First-principles data

According to r2SCAN, O 1s in infinite-layer SrCuO₂ (P4/mmm) (reference: IrO2, in space group 136) has a binding energy from the Fermi level of 528.15 eV, a binding energy shift of -1.85 eV, an initial state part of the shift of -2.42 eV and a screening part of the shift of 0.58 eV.

At the r2SCAN level, Ta 4f in rock salt tantalum carbide (Fm3̄m) (reference: tantalum, in space group 229) shows a binding energy from the Fermi level of 23.53 eV, a binding energy shift of 1.93 eV, an initial state part of the shift of 1.86 eV and a screening part of the shift of 0.07 eV.

At the r2SCAN level, Nb 3d in Nb₅Sb₄ (I4/m) (reference: niobium, in space group 229) shows a binding energy from the Fermi level of 203.05 eV, a binding energy shift of 0.75 eV, an initial state part of the shift of 0.82 eV and a screening part of the shift of -0.07 eV.

At the HSE06 level, Ru 3d5/2 in Sc₂RuIn (P4/mmm) shows a binding energy from the Fermi level of 277.76 eV.

According to HSE06, Y 3d5/2 in YIrSi (Pnma) has a binding energy from the Fermi level of 154.58 eV.

According to r2SCAN, the N 1s core level of AlHf4N3 (P63/mmc) (reference: TiN, in space group 225) has a binding energy from the Fermi level of 398.06 eV, a binding energy shift of 0.89 eV, an initial state part of the shift of 0.71 eV and a screening part of the shift of 0.18 eV.

According to r2SCAN, the Zr 3d core level of ZrW2 (Fd-3m) (reference: zirconium, in space group 194) has a binding energy from the Fermi level of 178.75 eV, a binding energy shift of -0.05 eV, an initial state part of the shift of -0.34 eV and a screening part of the shift of 0.29 eV.

According to r2SCAN, Au 4f in auricupride (Cu₃Au) (reference: gold, in space group 225) has a binding energy from the Fermi level of 84.61 eV, a binding energy shift of 0.61 eV, an initial state part of the shift of 0.71 eV and a screening part of the shift of -0.10 eV.